Calculated properties

Mo-for-Si substitution at the (211) twin boundary in C11b WSi2, solute at the most compressed Si site of the GB, 1 atom per 0.85 nm²
functional: DFT-r2SCAN
remark: not checked against measurements
segregation energy from substitutional solution in the WSi2 bulk (negative when the solute is bound): -1.85 eV